DFT-r2SCAN predicts that Sr4PaNp3N8 [R-3m] has a mean Bader basin volume (Sr) of 17.4 Å³, a mean Bader basin volume (Pa) of 17.2 Å³, a mean Bader basin volume (Np) of 18.1 Å³ and a mean Bader basin volume (N) of 15.8 Å³.

r2SCAN+rVV10 gives AlTi4Te8 [F-43m] a mean Bader basin volume (Al) of 8.9 Å³, a mean Bader basin volume (Ti) of 11.5 Å³ and a mean Bader basin volume (Te) of 37.8 Å³.

DFT-r2SCAN predicts that Ce3N2Te2 [C2/m] has a mean Bader basin volume (Ce) of 20.3 Å³, a mean Bader basin volume (N) of 15.5 Å³ and a mean Bader basin volume (Te) of 40.9 Å³.

DFT-r2SCAN gives NaBaUN3 [C2/c] a mean Bader basin volume (Na) of 9.1 Å³, a mean Bader basin volume (Ba) of 25.8 Å³, a mean Bader basin volume (U) of 18.0 Å³ and a mean Bader basin volume (N) of 18.2 Å³.

DFT-r2SCAN gives InS2BrO8 [C2/m] a mean Bader basin volume (In) of 11.1 Å³, a mean Bader basin volume (S) of 3.5 Å³, a mean Bader basin volume (Br) of 30.8 Å³ and a mean Bader basin volume (O) of 16.1 Å³.

r2SCAN+rVV10 predicts that Tl2OsBr4F2 [C2/m] has a mean Bader basin volume (Tl) of 30.0 Å³, a mean Bader basin volume (Os) of 14.1 Å³, a mean Bader basin volume (Br) of 30.7 Å³ and a mean Bader basin volume (F) of 15.4 Å³.

DFT-r2SCAN gives NiTa8C4S8 [R-3m] a mean Bader basin volume (Ni) of 10.4 Å³, a mean Bader basin volume (Ta) of 11.5 Å³, a mean Bader basin volume (C) of 11.9 Å³ and a mean Bader basin volume (S) of 21.5 Å³.

DFT-r2SCAN predicts that G-phase Sc6Ni7Al16 has a mean Bader basin volume (Sc) of 12.4 Å³, a mean Bader basin volume (Ni) of 25.3 Å³ and a mean Bader basin volume (Al) of 11.5 Å³.

r2SCAN+rVV10 predicts that Ra3P4 [Fdd2] has a mean Bader basin volume (Ra) of 32.7 Å³ and a mean Bader basin volume (P) of 31.8 Å³.

r2SCAN+rVV10 predicts that Fr2NaAcI6 [Fm-3m] has a mean Bader basin volume (Fr) of 51.8 Å³, a mean Bader basin volume (Na) of 9.3 Å³, a mean Bader basin volume (Ac) of 25.9 Å³ and a mean Bader basin volume (I) of 57.9 Å³.

r2SCAN+rVV10 predicts that MgSb [Pnma] has a mean Bader basin volume (Mg) of 7.7 Å³ and a mean Bader basin volume (Sb) of 47.5 Å³.

DFT-r2SCAN gives Ba2Pd6InSn [C2/m] a mean Bader basin volume (Ba) of 27.7 Å³, a mean Bader basin volume (Pd) of 23.2 Å³, a mean Bader basin volume (In) of 21.9 Å³ and a mean Bader basin volume (Sn) of 22.9 Å³.

DFT-r2SCAN predicts that CuAm3GeS7 [P63] has a mean Bader basin volume (Cu) of 12.6 Å³, a mean Bader basin volume (Am) of 20.0 Å³, a mean Bader basin volume (Ge) of 11.9 Å³ and a mean Bader basin volume (S) of 24.7 Å³.

DFT-r2SCAN gives LaPtO3 [Pbcm] a mean Bader basin volume (La) of 17.9 Å³, a mean Bader basin volume (Pt) of 19.3 Å³ and a mean Bader basin volume (O) of 12.6 Å³.

r2SCAN+rVV10 predicts that AgIn4SnSe8 [R3m] has a mean Bader basin volume (Ag) of 24.0 Å³, a mean Bader basin volume (In) of 18.5 Å³, a mean Bader basin volume (Sn) of 19.0 Å³ and a mean Bader basin volume (Se) of 31.8 Å³.

r2SCAN+rVV10 gives FrAmBr6 [R-3m] a mean Bader basin volume (Fr) of 41.2 Å³, a mean Bader basin volume (Am) of 18.2 Å³ and a mean Bader basin volume (Br) of 39.3 Å³.

r2SCAN+U predicts that MnSe2O5 [C2/c] has a mean Bader basin volume (Mn) of 10.2 Å³, a mean Bader basin volume (Se) of 15.1 Å³ and a mean Bader basin volume (O) of 14.7 Å³.

r2SCAN+rVV10 gives CuAsCl [R-3m] a mean Bader basin volume (Cu) of 14.0 Å³, a mean Bader basin volume (As) of 22.4 Å³ and a mean Bader basin volume (Cl) of 25.5 Å³.

DFT-r2SCAN predicts that Ba6Ge2N [P21/c] has a mean Bader basin volume (Ba) of 34.0 Å³, a mean Bader basin volume (Ge) of 54.6 Å³ and a mean Bader basin volume (N) of 19.3 Å³.

r2SCAN+rVV10 gives KPdPS4 [P42/mnm] a mean Bader basin volume (K) of 22.1 Å³, a mean Bader basin volume (Pd) of 22.6 Å³, a mean Bader basin volume (P) of 10.5 Å³ and a mean Bader basin volume (S) of 32.0 Å³.

DFT-r2SCAN predicts that NiIrGa2 [P4/mmm] has a mean Bader basin volume (Ni) of 12.1 Å³, a mean Bader basin volume (Ir) of 18.0 Å³ and a mean Bader basin volume (Ga) of 10.8 Å³.

DFT-r2SCAN gives YCoGe2 [Immm] a mean Bader basin volume (Y) of 15.0 Å³, a mean Bader basin volume (Co) of 14.7 Å³ and a mean Bader basin volume (Ge) of 19.8 Å³.

DFT-r2SCAN gives CuAu2Zn8 [C2/m] a mean Bader basin volume (Cu) of 14.4 Å³, a mean Bader basin volume (Au) of 21.7 Å³ and a mean Bader basin volume (Zn) of 13.6 Å³.

r2SCAN+U+rVV10 predicts that RbTlFeCl4 [P-1] has a mean Bader basin volume (Rb) of 27.2 Å³, a mean Bader basin volume (Tl) of 32.2 Å³, a mean Bader basin volume (Fe) of 13.1 Å³ and a mean Bader basin volume (Cl) of 32.8 Å³.

DFT-r2SCAN gives Sc4SiTe [C2/c] a mean Bader basin volume (Sc) of 16.3 Å³, a mean Bader basin volume (Si) of 28.5 Å³ and a mean Bader basin volume (Te) of 36.4 Å³.

DFT-r2SCAN gives Sr3ZnGa3 [C2/m] a mean Bader basin volume (Sr) of 22.1 Å³, a mean Bader basin volume (Zn) of 24.6 Å³ and a mean Bader basin volume (Ga) of 34.4 Å³.

DFT-r2SCAN predicts that Hf2ZrInB [P4/mmm] has a mean Bader basin volume (Hf) of 16.8 Å³, a mean Bader basin volume (Zr) of 16.1 Å³, a mean Bader basin volume (In) of 31.5 Å³ and a mean Bader basin volume (B) of 16.7 Å³.

DFT-r2SCAN predicts that Ba2AgZn3Ga4 [P-4m2] has a mean Bader basin volume (Ba) of 26.3 Å³, a mean Bader basin volume (Ag) of 23.1 Å³, a mean Bader basin volume (Zn) of 19.9 Å³ and a mean Bader basin volume (Ga) of 22.1 Å³.

DFT-r2SCAN predicts that La6GaSn [P4/mmm] has a mean Bader basin volume (La) of 28.8 Å³, a mean Bader basin volume (Ga) of 35.7 Å³ and a mean Bader basin volume (Sn) of 41.3 Å³.

DFT-r2SCAN predicts that Sr2AlSi2 [C2/m] has a mean Bader basin volume (Sr) of 20.9 Å³, a mean Bader basin volume (Al) of 18.2 Å³ and a mean Bader basin volume (Si) of 35.5 Å³.

DFT-r2SCAN predicts that CrPd6Cu2 [C2/m] has a mean Bader basin volume (Cr) of 10.5 Å³, a mean Bader basin volume (Pd) of 15.6 Å³ and a mean Bader basin volume (Cu) of 11.5 Å³.

DFT-r2SCAN gives Nb3Rh3Ir2 [Pmmm] a mean Bader basin volume (Nb) of 12.6 Å³, a mean Bader basin volume (Rh) of 15.6 Å³ and a mean Bader basin volume (Ir) of 18.6 Å³.